First-principles data

With r2SCAN, we obtain for Ga_{P}× (site 2 of 6) in Ga₇P₆Sb in R3m (42-atom simulation cell) an average nearest-neighbor outward relaxation at the defect site of 0.036 Å and a maximum host-atom displacement of 0.057 Å. Calculations on V_{Sc}× in LaY₂ScP₄ (lanthanum yttrium scandium phosphide) in P2/m (32-atom simulation cell) with r2SCAN yield an average nearest-neighbor outward relaxation at the defect site of 0.184 Å and a maximum host-atom displacement of 0.203 Å. With r2SCAN, we obtain for Ga_{Sc}× in Mg-Sc-Cu-Ga compound MgScCu₂Ga₂ in P-3m1 (36-atom simulation cell) an average nearest-neighbor outward relaxation at the defect site of -0.039 Å and a maximum host-atom displacement of 0.185 Å. With r2SCAN, we obtain for V_{Al}× (next to 10 Al and 2 Ge) in Al₈Ge (aluminum germanide) in I4/mmm (27-atom simulation cell) an average nearest-neighbor outward relaxation at the defect site of -0.031 Å and a maximum host-atom displacement of 0.078 Å. Calculations on V_{Pd}× (site 2 of 5) in Mg-Pd-Al compound Mg₃Pd₁₂Al in P4/mmm (32-atom simulation cell) with r2SCAN yield an average nearest-neighbor outward relaxation at the defect site of -0.088 Å and a maximum host-atom displacement of 0.142 Å. With r2SCAN, we obtain for V_{Al}× (site 3 of 3) in ScGa₃Al₃N₇ (scandium gallium aluminum nitride) in Cm (42-atom simulation cell) an average nearest-neighbor outward relaxation at the defect site of 0.247 Å and a maximum host-atom displacement of 0.290 Å. Calculations on V_{Te}× (5-fold site) in Nb₂Te₃ (niobium telluride) in P2₁/m (30-atom simulation cell) with r2SCAN yield an average nearest-neighbor outward relaxation at the defect site of 0.203 Å and a maximum host-atom displacement of 0.306 Å. Calculations on a neutral Co vacancy (next to 2 Al, 8 Co and 2 Ni) in Co5Ni2Al5 in C2 (36-atom cell) with PBEsol yield an average nearest-neighbor outward relaxation at the defect site of -0.028 Å and a maximum host-atom displacement of 0.402 Å. With r2SCAN, we obtain for V_{Si}× in PdNi₂Si₂ (palladium nickel silicide) in P4/mbm (30-atom simulation cell) an average nearest-neighbor outward relaxation at the defect site of 0.007 Å and a maximum host-atom displacement of 0.101 Å. Calculations on V_{Ga}× (site 1 of 4) in In₃Ga₄Sb₇ (indium gallium antimonide) in P1 (28-atom simulation cell) with r2SCAN yield an average nearest-neighbor outward relaxation at the defect site of -0.302 Å and a maximum host-atom displacement of 0.477 Å. With r2SCAN+D3(BJ), we obtain for V_{Hf}× (site 2 of 2) in Hf₃TiSe₈ (hafnium titanium selenide) in P-3m1 (36-atom simulation cell) an average nearest-neighbor outward relaxation at the defect site of -0.067 Å and a maximum host-atom displacement of 0.132 Å. Calculations on Vac_{Hf}× in HfZr₂V₂N₅ (hafnium zirconium vanadium nitride) in R-3m (40-atom simulation cell) with r2SCAN (remark: doubtful) yield an average nearest-neighbor outward relaxation at the defect site of 0.053 Å and a maximum host-atom displacement of 0.231 Å. With r2SCAN, we obtain for a neutral Ge vacancy in Ca2AlGeP in P21/m (30-atom cell) an average nearest-neighbor outward relaxation at the defect site of -0.115 Å and a maximum host-atom displacement of 0.321 Å. With r2SCAN, we obtain for V_{Ga}× in CuAu-I-type Ga₂AsSb (32-atom simulation cell) an average nearest-neighbor outward relaxation at the defect site of -0.276 Å and a maximum host-atom displacement of 0.468 Å. Calculations on Vac_{O}× (1-fold site) in CdVO₃ (cadmium vanadium oxide) in Pnma (40-atom simulation cell) with HSE06 yield an average nearest-neighbor outward relaxation at the defect site of 0.179 Å and a maximum host-atom displacement of 0.507 Å. With r2SCAN, we obtain for V_{Ni}× in Hf-Fe-Ni compound Hf₃Fe₂Ni in P4/mmm (24-atom simulation cell) an average nearest-neighbor outward relaxation at the defect site of -0.043 Å and a maximum host-atom displacement of 0.063 Å. Calculations on a neutral Ge-on-Mn antisite (site 1 of 3) in Mn4Fe2GeSi in P-4m2 (32-atom cell) with r2SCAN yield an average nearest-neighbor outward relaxation at the defect site of -0.092 Å and a maximum host-atom displacement of 0.137 Å. With r2SCAN, we obtain for Sn_{Ge}× (site 1 of 3) in SnGe (tin germanide) in P-6m2 (36-atom simulation cell) an average nearest-neighbor outward relaxation at the defect site of 0.138 Å and a maximum host-atom displacement of 0.158 Å. Calculations on V_{Ni}× in Mo-Co-Ni compound Mo₂CoNi in I4/mmm (32-atom simulation cell) with r2SCAN yield an average nearest-neighbor outward relaxation at the defect site of -0.017 Å and a maximum host-atom displacement of 0.058 Å. Calculations on V_{O}× (site 1 of 4) in GaLiAs₂O₇ in C2 (33-atom simulation cell) with r2SCAN yield an average nearest-neighbor outward relaxation at the defect site of -0.208 Å and a maximum host-atom displacement of 0.257 Å. Calculations on Al_{In}× in Hf-In-Al compound Hf₉In₂Al in P4/mmm (24-atom simulation cell) with r2SCAN yield an average nearest-neighbor outward relaxation at the defect site of -0.029 Å and a maximum host-atom displacement of 0.045 Å. Calculations on V_{Cr}× in hollandite Cr₄KO₈ (26-atom simulation cell) with r2SCAN yield an average nearest-neighbor outward relaxation at the defect site of 0.181 Å and a maximum host-atom displacement of 0.306 Å. Calculations on Zr_{Hf}× in Al₄Hf₂ZrC₆ (aluminum hafnium zirconium carbide) in R-3m (52-atom simulation cell) with r2SCAN yield an average nearest-neighbor outward relaxation at the defect site of 0.014 Å and a maximum host-atom displacement of 0.014 Å. With r2SCAN, we obtain for Rh_{Mg}× (site 2 of 2) in Mg₂FeRh₄Ge (magnesium iron rhodium germanide) in P4/mmm (32-atom simulation cell) an average nearest-neighbor outward relaxation at the defect site of 0.000 Å and a maximum host-atom displacement of 0.031 Å. With r2SCAN, we obtain for V_{H}× in Ca₅P₃H in P6₃/mcm (36-atom simulation cell) an average nearest-neighbor outward relaxation at the defect site of 0.062 Å and a maximum host-atom displacement of 0.080 Å. Calculations on V_{Sn}× in K₂H₆SnO₆ in R-3 (60-atom simulation cell) with HSE06 yield an average nearest-neighbor outward relaxation at the defect site of -0.119 Å and a maximum host-atom displacement of 2.073 Å. With r2SCAN, we obtain for Mo_{Nb}× in Ti-Nb-Mo compound TiNbMo₂ in Fm-3m (32-atom simulation cell) an average nearest-neighbor outward relaxation at the defect site of -0.035 Å and a maximum host-atom displacement of 0.035 Å. With HSE06, we obtain for V_{Te}× (site 1 of 5) in Hg₂Cd₄SeTe₅ in P3m1 (36-atom simulation cell) an average nearest-neighbor outward relaxation at the defect site of -0.079 Å and a maximum host-atom displacement of 1.927 Å. Calculations on a neutral Te vacancy (site 2 of 3) in InGa3Te3S in P3m1 (32-atom cell) with rVV10 yield an average nearest-neighbor outward relaxation at the defect site of 0.104 Å and a maximum host-atom displacement of 0.642 Å. With r2SCAN, we obtain for V_{Ti}× (site 2 of 5) in Ti-W-Cu compound Ti₇WCu₈ in Amm2 (32-atom simulation cell) an average nearest-neighbor outward relaxation at the defect site of -0.069 Å and a maximum host-atom displacement of 0.349 Å. Calculations on V_{Ir}× (5-fold site) in Zr₂Ir₃PtSi₄ (zirconium iridium platinum silicide) in P-4m2 (40-atom simulation cell) with r2SCAN yield an average nearest-neighbor outward relaxation at the defect site of -0.216 Å and a maximum host-atom displacement of 0.243 Å. With PBEsol, we obtain for a neutral Cu vacancy in stannite Cu2HgGeTe4 in I-42m (32-atom cell) an average nearest-neighbor outward relaxation at the defect site of -0.137 Å and a maximum host-atom displacement of 0.165 Å.